diamond-cubic Ge in Fd-3m, Al on Ge's site next to C on Ge's site, at the measured lattice, charge -1 by r²SCAN → Bader charge of Ge (mean over 3 atoms 2.6 Å from the defect's centre) 0.35 e, Bader charge of Ge (mean over 3 atoms 3.1 Å from the defect's centre) -0.44 e, Bader charge of Ge (mean over 5 atoms 4.0 Å from the defect's centre) -0.02 e, Bader charge of Ge (mean over 5 atoms 4.3 Å from the defect's centre) -0.01 e, Bader charge of Ge (mean over 3 atoms 4.7 Å from the defect's centre) -0.02 e
α-quartz GeO2 in P3121, F on O's site, charge -1 by r²SCAN → Bader charge of Ge (one atom 1.4 Å from the defect's centre) 2.14 e, Bader charge of Ge (one atom 2.1 Å from the defect's centre) 1.76 e, Bader charge of O (one atom 2.5 Å from the defect's centre) -1.24 e, Bader charge of O (one atom 2.6 Å from the defect's centre) -1.26 e, Bader charge of O (one atom 2.8 Å from the defect's centre) -1.26 e, Bader charge of Ge (one atom 3.0 Å from the defect's centre) 2.51 e
H:Si$_{0.5}$Ge$_{0.5}$(100)-(2×1) with both atoms of every dimer singly H-terminated, surface Ge atom (bonded to 2 H and 2 Si; 0.1 Å above the adsorbate-free surface's top heavy atom) beside reacted F2 (split into 2 × F (on Si)), coverage 0.82 per nm² by r²SCAN on r²SCAN+rVV10 geometries (remark: one random arrangement of the alloy; other products may be lower) → Bader charge of Ge (ground state) 0.39 e, Bader charge of Ge (with the core hole, counting its charge) -0.04 e
wurtzite GaN in No. 186, F-Ge pair (F$_{i}$–Ge$_{Ga}$), charge 0, atom: Ge with 4 N at 1.92 to 1.94 Å and 1 F at 1.95 Å, part of the defect by r²SCAN → Bader charge of Ge (ground state) 2.10 e